First-principles data

Task: estimate the PBE result for Cd₃Ni [Pm3̄m].
Answer: average DOS within approximately ±0.2 eV of the Fermi level 0.406 states/eV per atom, average Fermi velocity 9.056 10⁵ m/s, G_Hill 28.88 GPa, isotropic Young's modulus in the Voigt–Reuss–Hill (VRH) scheme 78.92 GPa, c11 118.2 GPa and c12 88.67 GPa

Q: What does PBE give for CuLi₄AsF₃ [P6/mmm]?
A: The average DOS within approximately ±0.2 eV of the Fermi level is 0.448 states/eV per atom.

Task: estimate the PBEsol result for Pt [Fm3̄m].
Answer: average DOS within approximately ±0.2 eV of the Fermi level 1.780 states/eV per atom and average Fermi velocity 4.323 10⁵ m/s

Q: What does r²SCAN give for PdCuAgSb [F4̄3m] (at the lattice parameters of AgCuPdAl)?
A: The average DOS within approximately ±0.2 eV of the Fermi level is 0.220 states/eV per atom and the average Fermi velocity is 10.71 10⁵ m/s.

Q: What does r2SCAN+rVV10 give for MoNbS₂Se₂ [P3m1] (at the lattice parameters of TiMoS₂Se₂)?
A: The average DOS within approximately ±0.2 eV of the Fermi level is 0.447 states/eV per atom.

Q: What does r²SCAN give for rock-salt LaAs [Fm3̄m] (-3% biaxial strain parallel to (001), zero out-of-plane strain) (remark: doubtful)?
A: The average DOS within approximately ±0.2 eV of the Fermi level is 0.054 states/eV per atom.

Q: What does LDA give for MnCoAs4 [P2/m]?
A: The average DOS within approximately ±0.2 eV of the Fermi level is 0.499 states/eV per atom, the spin polarization P close to the Fermi level is -53.63 % and the largest single-site spin moment (m_max) is 0.577 μ_B.

Q: What does RPBE give for B1 VC?
A: The average DOS within approximately ±0.2 eV of the Fermi level is 0.586 states/eV per atom and the average Fermi velocity is 4.521 10⁵ m/s.